## tetragonal (P42/nmc) HfO2 with In on 6.25% of the cation sites and compensating vacancies on 1.56% of the O sites, clamped to the polar phase's (111) plane at +2% biaxial strain, in its own lowest orientation, one quasi-random Hf30In2O63 cell
r2SCAN+rVV10 results
remark: the tetragonal cell is distorted, and is tetragonal only on average
average Born effective charge of In: 3.52 e
average Born effective charge of Hf: 5.17 e
average Born effective charge of O: -2.57 e